Computed values

When gaseous GaCl2(NiPr2) (name: dichloro(diisopropylamido)gallium) is calculated with binary-encounter-Bethe (BEB) theory on G0W0 levels//ωB97X-D3(BJ) (remark: not checked against measurements), the total EI cross section (70 eV) is 28.8 Å², the total EI cross section (100 eV) is 28.0 Å², the total EI cross section (200 eV) is 22.3 Å², the total EI cross section (500 eV) is 13.3 Å² and the total EI cross section (1000 eV) is 8.12 Å².
When an O atom (neighbours Ga at 1.85 Å (which has 4 O), Ga at 1.91 Å (5 O), Ga at 1.97 Å (4 O)) in In-Ga-O in the amorphous phase (In:Ga at. ratio 1:5) (defect-free, quenched sample 2, 1 eV broadening, energy scale calibrated to ZnO's measured peak) is calculated with r2SCAN with a full core hole (remark: such values missed their lab check; a learned potential made the glass), the O K-edge onset energy (σ = 0.25 Mb) is 532.71 eV, the absorption-weighted mean photon energy ⟨E⟩ at the O K edge from 528 to 548 eV is 538.62 eV and the X-ray energy at which the O K-edge absorption has its only peak is 534.8 eV.
When the reaction AlH(iPr-amd)* → Al(iPr-amd)* + H* on Al-terminated NiAl(100) (iPr-amd: N,N'-diisopropylacetamidinate) is calculated with optB88-vdW//rev-vdW-DF2 (remark: the same calculation in rev-vdW-DF2 missed its lab check), the E_TS − E_IS, with the adsorbed reactant as initial state is 1.30 eV.
When the band of the symmetric C-H stretch of CH3 bonded to O (2 modes per cell) at the reacting site after the step O-H* + SiPh(OMe)3 → O-SiPh(OMe)2* + MeOH on hydroxylated α-Al2O3(0001), with 15.3 bridging OH per nm² (1.4 nm² cell) is calculated with DFT-PBEsol (remark: not checked against measurements; the product may have lower forms; rough, from few k-points), the absolute IR intensity A per cell (E ∥ surface, both directions summed) is 66 km/mol.
We ran ωB97X-D3(BJ) on an intermediate of the gas-phase ligand exchange Rh(acac)(cod) + BCl3 → Rh(cod)Cl + BCl2OC(CH3)(CHC(CH3)(O)) (singlet, with both the old and the new bonds; acac: acetylacetonate, cod: 1,5-cyclooctadiene) and found that its r_Rh–O (bond cleaved in the reaction) is 2.11 Å, its rhodium-oxygen bond order from Mayer analysis for the bond that the reaction breaks is 0.31, its r_B–Cl (bond cleaved in the reaction) is 1.92 Å, its boron-chlorine bond order from Mayer analysis for the bond that the reaction breaks is 0.88, its r_Rh–Cl (bond formed during the reaction) is 2.54 Å and its Mayer bond order (MBO) of the Rh–Cl bond created during the reaction is 0.44.
When interstitial H (charge 0; as H on metal; nearest metals Zn at 1.8 Å, Ga at 1.9 Å, Ga at 2.8 Å, Ga at 2.8 Å and Zn at 3.1 Å) in amorphous In-Ga-Zn oxide (In:Ga:Zn = 1:3:2) is calculated with DFT-HSE06 (remark: not checked against measurements; a learned potential made the glass), the energy gained per defect on disproportionation into the two neighbouring charge states, positive if this form is never stable, hydride only at -1 is 2.44 eV.
We ran DFT (LDA) on Sc,V-codoped polar orthorhombic HfO2 (Pca2₁) with 6.25% Sc and 6.25% V on the cation sites (stress-free, one quasi-random Hf28Sc2V2O64 cell, uniform polarization reversal with oxygen crossing the cation planes, through Pbcm) (remark: the same calculation in r2SCAN+rVV10 missed its lab check; real films switch at far lower fields) and found that its E_c (intrinsic, max. path slope, forward) is 16.0 MV/cm and its intrinsic E_c from the steepest slope of the path (backward) is 11.2 MV/cm.
We ran RPBE on r2SCAN geometries on silicon diffusion by exchange with a vacancy in IrAl (space group Pm-3m) (on Al's site, paired with a vacancy of Al) (remark: the same calculation in r2SCAN missed its lab check; an upper bound) and found that its activation energy of diffusion at a fixed vacancy concentration is 1.98 eV.
We ran B3LYP-D4/C-PCM on the third intermediate in the aqueous cleavage of the Si-Ge bond of Si(OH)F2-GeH3 (a cluster model of SiGe) by F⁻ (3 further explicit waters, etchant at 1 mol/L, associative path; at this point: with the bond broken and a new group on the center) and found that its length of the Si–Ge bond to the leaving group is 4.262 Å.
When the reaction SiH2I2* → SiHI2* + H* on Ni/Si-terminated NiSi(111) precovered with 1.9 acac per nm² (1.54 nm² cell, acac: acetylacetonate) is calculated with optB88-vdW//rev-vdW-DF2 (remark: the same calculation in rev-vdW-DF2 missed its lab check on clean surfaces' barriers; a lower path may have been missed; the saddle is mainly another motion than the bond's breaking), the E_TS − E_IS, with the adsorbed reactant as initial state is 0.21 eV, the reverse barrier height, E_b,rev, from products at infinite separation on the surface is 1.25 eV and the apparent activation energy relative to the gas-phase reactant is -0.60 eV.
When the vapor-phase conversion of TiF4 and TiCl4 into TiClF3 and TiCl3F by exchange of ligands is calculated with PBE0-D3(BJ)//ωB97X-D3(BJ) (remark: not checked against measurements; DFT didn't confirm the whole path), the H(TS) − ΣH(isolated starting reactants) at 298 K for step 1 of 2 on the singlet path is -7.1 kJ mol⁻¹.
We ran PBEsol on r2SCAN geometries on Nb on Ti's site in amorphous Ti35Al15N50 (mean over sites) (remark: not checked against measurements; a learned potential made the glass) and found that its formation energy of the substitutional atom, bulk Nb and Ti references is 1.18 eV.
We ran DFT-r2SCAN on an O atom (bonded to 2 Ga and 1 Zn; 2.70 Å from the defect) at an O vacancy holding one H (charge -1; as H on metal; the missing O was bonded to 2 Ga and 1 Zn; nearest metals Ga at 1.5 Å, Ga at 1.7 Å, Zn at 2.1 Å, Zn at 3.2 Å and Zn at 3.4 Å) in amorphous In-Ga-Zn-O (In:Ga:Zn = 1:1:2) (remark: not checked against measurements; a learned potential made the glass; metals trap two of the electrons, and in HSE06 such forms are almost never as stable as charge +1; without the cell's charged background, about 0.2 eV higher per unit of positive charge; with the core hole its sign may differ) and found that its initial-state ΔBE(O 1s) vs. the O mean in the defect-free film is 0.19 eV and its O 1s binding energy shift in the initial-state approximation, relative to the same atom without the defect is -0.22 eV.
We ran DD-RSH-CAM on sodium replacing lead (Na_Pb) in tetragonal PbTiO3 (space group P4mm) and found that its d_NN(Na–O) at q = +1 is 2.39 Å and its Na dopant offset from the lattice site at q = +1 is 0.16 Å.
We ran r2SCAN on HSE06 geometries on the hafnium-carbon pair (Hf_Zr–C_O) in monoclinic ZrO2 (space group P21/c) (charge -1, spin 1/2, on the O site with 4 Zr at a mean 2.21 Å, about C1 symmetry, nucleus: Zr with 6 O at 2.05 to 2.31 Å and 1 C at 2.27 Å, 2.27 Å from the atom with the most spin) (remark: this charge is never the stable one; the isotropic part is numerically unsure by about 3 MHz; the isotropic part lacks core polarization; in a test radical the isotropic part was over 25% off the all-electron value) and found that its isotropic hyperfine parameter a for zirconium-91 is -81.0 MHz.
When the fluorine-boron pair (F_i–B_Si) in zincblende Si0.5Ge0.5 (space group F-43m) (an ordered alloy, charge -1, spin 1/2, about C3v symmetry, nucleus: Si with 4 Ge at 2.40 to 2.41 Å, 3.83 Å from the atom with the most spin, mean of 3 alike) is calculated with r2SCAN on HSE06 geometries (remark: this charge is never the stable one; probably depends on the cell's size), the spin density integrated over the atom's Voronoi cell is 0.006 electrons.
When an O atom (bonded to 4 Zn; 3.99 Å from the defect) at interstitial H (charge -1; as H on metal; nearest metals Zn at 1.6 Å, Zn at 1.7 Å, Ga at 2.5 Å, Zn at 2.9 Å and Zn at 2.9 Å) in Ga-Zn-O in the amorphous phase (Ga:Zn at. ratio 1:2) is calculated with HSE06 on r2SCAN geometries (remark: such values missed their lab check; a learned potential made the glass; usually not the lowest form at this charge; includes a lasting rearrangement of the glass), the C_Q (e²qQ/h) of ¹⁷O is 2.55 MHz.
We ran LAK on r2SCAN geometries on an O atom (bonded to 1 In and 2 Ga; to 2 In and 2 Ga without the defect; 2.63 Å from the defect) at interstitial H (charge +1; as a hydroxyl; nearest metals Ga at 2.4 Å, Zn at 2.4 Å, Zn at 2.6 Å, In at 2.6 Å and In at 2.7 Å) in amorphous In-Ga-Zn-O (In:Ga:Zn = 3:2:1) (remark: such values missed their lab check; a learned potential made the glass) and found that its C_Q (e²qQ/h) of ¹⁷O is 4.82 MHz.
When an O atom (bonded to 3 In and 1 Zn; 3.51 Å from the defect) at an O vacancy holding two H (charge 0; as two H on metals; the missing O was bonded to 4 In; nearest metals In at 1.9 Å, In at 2.1 Å, In at 2.4 Å, In at 2.6 Å and In at 3.4 Å) in In-Zn-O in the amorphous phase (In:Zn at. ratio 2:1) is calculated with LAK on r2SCAN geometries (remark: such values missed their lab check; a learned potential made the glass), the C_Q (e²qQ/h) of ¹⁷O is -2.20 MHz.
We ran DD-PBE0 on HSE06 geometries on Re on Si's site in β-Si3N4 (space group P63/m) (charge +2, spin 1/2, about Cs symmetry, nucleus: Si with 4 N at 1.71 to 1.77 Å, 3.05 Å from the atom with the most spin) and found that its spin density integrated over the atom's Voronoi cell is 0.012 electrons.
We ran PBEsol on rescaled r2SCAN geometries (VASP) on H in an interstitial site at the intrinsic (111) stacking fault in Al (space group Fm-3m) (remark: not checked against measurements) and found that its minimum segregation energy over the fault sites (E_seg < 0 when bound) is -0.059 eV and its fault segregation energy on the r2SCAN ground-state site near the fault, not the most stable site in this method, negative means binding is -0.031 eV.
We ran LC-ωPBE-D3(BJ)/SMD//B3LYP-D4 on the aqueous cleavage of the Si-O bond of Si(OH)3-OSi(NH2)3 (a cluster model of silicon oxynitride) by F⁻ (3 further explicit waters, etchant at 1 mol/L, associative path) (remark: this method missed its lab check) and found that its Gibbs free energy barrier at 25 °C (largest rise from the reactants or any preceding minimum) is 67.3 kJ mol⁻¹ and its log10 of the Eyring rate constant per bond (s⁻¹) at 25 °C and 1 M etchant is 1.0.
We ran DFT-r2SCAN on a Zn atom (bonded to 4 O; 3.81 Å from the defect) at interstitial H (charge -1; as a hydroxyl; nearest metals Zn at 2.3 Å, Zn at 2.6 Å, In at 2.7 Å, In at 2.9 Å and In at 2.9 Å) in amorphous In-Ga-Zn oxide (In:Ga:Zn = 5:1:6) (remark: not checked against measurements; a learned potential made the glass; it may ionize in a larger cell; metals trap two of the electrons, and in HSE06 such forms are almost never as stable as charge +1; includes a lasting rearrangement of the glass; without the cell's charged background, about 0.2 eV higher per unit of positive charge; with the core hole its sign may differ) and found that its initial-state ΔBE(Zn 1s) vs. the Zn mean in the defect-free film is 0.20 eV and its Zn 1s binding energy shift in the initial-state approximation, relative to the same atom without the defect is 0.29 eV.
We ran r2SCAN+rVV10 on a gain peak (mostly the C-H stretch of CH2 bonded to C and N) in the infrared difference spectrum (after less before, reacting groups only, field normal to the surface, 20 cm-1 line width) of the step O-H* + SiMe3(NC4H8) → O-SiMe2(NC4H8)* + CH4 on alpha-cristobalite SiO2 (101) surface carrying 4.9 × 10¹⁴ single silanols/cm² (1.6 nm² cell) (remark: not checked against measurements; the product may have lower forms) and found that its IR intensity gain per cell, expressed as a single line of equal peak height is 31 km/mol.